r²SCAN+rVV10 gives GeO (Imm2) a Ge 4s orbital occupancy per atom of 1.5, a VBM-referenced center of mass of the occupied Ge 4s partial DOS of -5.11 eV, a Ge 4p orbital occupancy per atom of 1.4, a VBM-referenced center of mass of the occupied Ge 4p partial DOS of -3.15 eV, an O 2p orbital occupancy per atom of 4.9 and a VBM-referenced center of mass of the occupied O 2p partial DOS of -4.53 eV.
r2SCAN gives CeCr2IO8 (Cmmm) an I 5p orbital occupancy per atom of 1.8, a band center ε_5p − E_F of occupied I states of -7.82 eV, an O 2p orbital occupancy per atom of 4.8 and a band center ε_2p − E_F of occupied O states of -3.81 eV.
r2SCAN gives CsSrRhO3 (C2/m) a Cs 5p orbital occupancy per atom of 5.9, a band center ε_5p − E_F of occupied Cs states of -8.96 eV, a Rh 4d orbital occupancy per atom of 7.3, a band center ε_4d − E_F of occupied Rh states of -3.37 eV, an O 2p orbital occupancy per atom of 5.1 and a band center ε_2p − E_F of occupied O states of -3.45 eV.
r²SCAN+rVV10 predicts that Na3La2PaSe6 (C2/m) has a La 5d orbital occupancy per atom of 1.8, a La 4f orbital occupancy per atom of 0.2, a band center ε_4f − E_F of occupied La states of -3.28 eV, a Pa 6d orbital occupancy per atom of 2.3, a Pa 5f orbital occupancy per atom of 1.9 and a band center ε_5f − E_F of occupied Pa states of -1.16 eV.